First-principles data

Compound; Space group; System; Theory; Remark; Result; lab value
Cu2AuGaTe4; I-42m; (102) surface, ending in Cu2AuGaTe4 over Cu2AuGaTe4; r2SCAN+rVV10; -; WF 5.2 eV; -
monoclinic hafnium oxide; -; In_Hf–Lu_Hf; HSE06 hybrid DFT; the host may rearrange around In_Hf–Lu_Hf(0); "(0/2−) CTL above the VBM 1.26 eV; (0/2−) CTL below the CBM 4.42 eV"; -
NaUP₃O₁₁(100) surface; P2₁/c, monoclinic; 2 O termination above O, from the bulk band edges; r2SCAN meta-GGA; -; E_vac − E_CBM 4.6 eV; -
ordered MgSn₀.₅Si₀.₅As₂; I4̄, tetragonal; -; r2SCAN+rVV10; -; "E_above_hull 3 meV per atom; cohesive energy per atom 3.42 eV atom⁻¹; theoretical density 4.07 g/cm^3; formation energy E_f calculated with spin–orbit coupling (SOC) -0.402 eV atom⁻¹"; -
dimolybdenum carbide(100) surface; Pnnm, orthorhombic; C termination above 2 Mo; r2SCAN meta-GGA; -; WF 5.3 eV; Mo2C (phase not stated): work function 4.74 eV
arsenic pentoxide; P2₁2₁2₁, orthorhombic; W_As defect, on the 4a site, fractional coordinates 0.12, 0.65, 0.9; r2SCAN with HSE06 band edges; further charges may be stable; "E_ZPL (hole capture, initial charge 0) 2.84 eV; E_rel (h⁺ capture at q = 0) 0.78 eV; mean phonon energy E_ph for capture of a hole by the 0 charge state 94 meV; lower limit on the Huang–Rhys factor for hole capture by a center of charge 0 8.3; classical NMP hole-capture barrier (initial charge state 0) 1.36 eV; free-to-bound emission peak (radiative hole capture, initial q = 0) 2.06 eV"; -
BaNi9P5; P63/mmc; (10-10) surface, ending in 2 Ni over 2 P; r2SCAN meta-GGA; -; WF 4.6 eV; -
CH₂HgN₅; P2₁/c, monoclinic; -; r2SCAN+rVV10; -; "energy cost of exfoliation per unit area (ΔE_exf) 19.2 meV/Å²; E_exf 74 meV per atom; monolayer ionization potential 5.85 eV; electron affinity (EA) of a single layer 2.20 eV"; -
dicobalt germanide(210) surface; Pnma, orthorhombic; CoGe termination above Co; r2SCAN meta-GGA; -; "out-of-plane displacement of outer germanium atoms (positive away from the slab centre) 0.17 angstrom; out-of-plane displacement of outer cobalt atoms (positive away from the slab centre) -0.11 angstrom"; -
silver nitrate; R3c, rhombohedral; Vac_Ag⁰ defect, Ag-rich limit; r2SCAN meta-GGA; -; E_f 1.0 eV; -
Y₃RuAl₃Sn₂; P6̄2m, hexagonal; Vac_Ru⁰ defect, Ru-rich limit; r2SCAN meta-GGA; -; E_f 2.9 eV; -
hafnium ditelluride; R3̄m, rhombohedral; -; r2SCAN+rVV10; -; "energy cost of exfoliation per unit area (ΔE_exf) 17.5 meV/Å²; E_exf 80 meV per atom; exfoliation energy relative to a lower-energy bulk stacking 20.1 meV/Å²; monolayer WF 4.82 eV; layer height h from lowest to highest nucleus 3.48 angstrom"; -